First-principles data

Q: What does r2SCAN+D3(BJ) give for hexagonal BiTaC$_{2}$ (No. 186) (constrained to the BiVC$_{2}$ lattice)?
A: The average electron effective mass is 0.44 m0.

Q: What does DFT (PBE) give for monoclinic As$_{2}$Sb$_{2}$SeTe$_{5}$ (No. 6)?
A: The average electron effective mass is 0.25 m0.

Task: estimate the DFT (PBE) result for tetragonal Ca$_{2}$HfSnO$_{6}$ (No. 123).
Answer: average electron effective mass 0.33 m0

Q: What does DFT (PBEsol) give for BaSrZrHfO6 (F-43m)?
A: The average electron effective mass is 0.47 m0.